Task: estimate the r²SCAN+rVV10 result for rhombohedral HgGe$_2$Sb$_2$ in R-3m, no. 166.
Answer: density ρ 7.82 g/cc, energy relative to competing phases 156 meV per atom, cohesive energy E$_c$ 2.74 eV per atom and total density of states (TDOS) at E$_F$ 0.35 per eV per atom

Q: What does r²SCAN+U give for BaCu8Mg2V6O26 in Pm?
A: The density ρ is 4.44 g/cc and the energy relative to competing phases is 14 meV per atom.

Task: estimate the DFT-r2SCAN result for TcFe6Ge in Cmmm.
Answer: density ρ 8.45 g/cc, energy relative to competing phases 119 meV per atom, cohesive energy E$_c$ 4.71 eV per atom and total density of states (TDOS) at E$_F$ 0.72 per eV per atom

Q: What does r²SCANh give for orthorhombic KTbZnTe$_3$ in Cmcm, no. 63?
A: The density ρ is 5.32 g/cc and the energy relative to competing phases is 18 meV per atom.

Task: estimate the DFT-r2SCAN result for Hf3B4 in Immm.
Answer: density ρ 11.84 g/cc, energy relative to competing phases 9 meV per atom, cohesive energy E$_c$ 7.17 eV per atom and total density of states (TDOS) at E$_F$ 0.24 per eV per atom

Task: estimate the DFT-r2SCAN result for tetragonal barium squarate in I4/mcm, no. 140.
Answer: density ρ 3.29 g/cc, energy relative to competing phases 320 meV per atom and cohesive energy E$_c$ 6.14 eV per atom

Task: estimate the DFT-r2SCAN result for triclinic AgZn$_3$InS$_5$ in P1, no. 1.
Answer: density ρ 4.48 g/cc, energy relative to competing phases 15 meV per atom and cohesive energy E$_c$ 3.25 eV per atom

Q: What does r²SCAN+rVV10 give for rhombohedral strontium hexafluorosilicate in R-3m, no. 166?
A: The density ρ is 4.17 g/cc, the energy relative to competing phases is -131 meV per atom and the cohesive energy E$_c$ is 5.37 eV per atom.

Task: estimate the r²SCAN+U result for orthorhombic Ba$_3$CrO$_6$ in Cmc2$_1$, no. 36.
Answer: density ρ 4.61 g/cc and energy relative to competing phases 19 meV per atom

Task: estimate the r²SCAN+rVV10 result for orthorhombic Pt$_2$Ge$_3$ in Pnma, no. 62.
Answer: density ρ 11.62 g/cc, energy relative to competing phases -21 meV per atom, cohesive energy E$_c$ 5.29 eV per atom and total density of states (TDOS) at E$_F$ 0.20 per eV per atom

Q: What does DFT-r2SCAN give for NiRhB in C2/m?
A: The density ρ is 9.59 g/cc, the energy relative to competing phases is 42 meV per atom, the cohesive energy E$_c$ is 5.70 eV per atom and the total density of states (TDOS) at E$_F$ is 0.58 per eV per atom.

Q: What does DFT-r2SCAN give for alpha-ThSi2-type LaSi2 in I41/amd?
A: The density ρ is 4.94 g/cc, the cohesive energy E$_c$ is 5.13 eV per atom and the total density of states (TDOS) at E$_F$ is 0.445 per eV per atom.
Experimentally, it has a density of 5.05 g/cm³ (α-ThSi2 type).